Simulation summary

DFT-LDA predicts that Ca/Zr co-substituted wurtzite GaN with cation-site fractions of 8.33% Ca and 8.33% Zr (film orientation (0001), -2% biaxial strain, single quasi-random Ga₄₀Ca₄Zr₄N₄₈ supercell, mono-domain) (remark: not checked against measurements) has a piezoelectric stress coefficient e33 of 0.80 C/m², a piezoelectric stress coefficient e31 of -0.64 C/m², a piezoelectric stress coefficient e15 of -0.47 C/m² and a substrate-clamped piezoelectric coefficient (e31,f) of -0.93 C/m².

r2SCAN+rVV10 gives Zn/Ge co-substituted wurtzite AlN with cation-site fractions of 16.7% Zn and 16.7% Ge (unstressed single-domain crystal, disorder represented by a single Al₃₂Zn₈Ge₈N₄₈ quasirandom cell) (remark: not checked against measurements) a piezoelectric stress coefficient e33 of 1.11 C/m², a piezoelectric stress coefficient e31 of -0.51 C/m², a piezoelectric stress coefficient e15 of -0.32 C/m² and a substrate-clamped piezoelectric coefficient (e31,f) of -0.81 C/m².

HSE gives the polar Pca2₁ phase of Hf₀.₅Zr₀.₅O₂ with 9.38 cat.% Sr and compensating vacancies on 4.69% of O sites (mechanically free, single Zr₁₅Hf₁₄Sr₃O₆₁ SQS, monodomain, long axis as 1, polarization as 3, sign of P taken from the fluorite reference) (remark: not checked against measurements) a piezoelectric stress coefficient e33 of -1.10 C/m², a piezoelectric stress coefficient e31 of -0.99 C/m², a piezoelectric stress coefficient e32 of -1.16 C/m², a piezoelectric stress coefficient e15 of 0.05 C/m² and a piezoelectric stress coefficient e24 of 0.53 C/m².

r2SCAN+rVV10 gives polar orthorhombic (Pca21) Hf0.5Zr0.5O2 with Gd on 3.12% of the cation sites and Ta on 3.12% of the cation sites (stress-free, one quasi-random Hf15Zr15GdTaO64 cell, single domain, axis 1 the long one and 3 along the polarization as counted from fluorite) (remark: not checked against measurements) a piezoelectric stress coefficient e33 of -1.59 C/m², a piezoelectric stress coefficient e31 of -1.75 C/m², a piezoelectric stress coefficient e32 of -1.68 C/m², a piezoelectric stress coefficient e15 of -0.26 C/m² and a piezoelectric stress coefficient e24 of 0.70 C/m².